| Formula | System | Functional | Remark | Surface energy (mean of both faces, relative to the equally strained crystal) [J/m²] | Magnitude of the difference between its faces' vacuum levels [eV] |
|---|---|---|---|---|---|
| free-standing TiO$_2$(110) thin film (rutile, P42/mnm, 4 cation layers) | under +2% biaxial strain, clean surfaces | PBEsol on r²SCAN+rVV10 geometries | not checked against measurements | 0.54 | 0.00 |